DFT results

## SrLaZnRuO6 in Pc
r²SCAN+rVV10 results
total magnetic moment per atom: 0.00 Bohr magnetons per atom

## orthorhombic CoV₃O₈ in No. 45
r²SCAN+U results
remark: the magnetic order is undecided
total magnetic moment per atom: 0.00 Bohr magnetons per atom

## tetragonal BaGdSb in No. 139
r²SCAN results
total magnetic moment per atom: 2.75 Bohr magnetons per atom

## HfOS in P213
r²SCAN results
total magnetic moment per atom: 0.00 Bohr magnetons per atom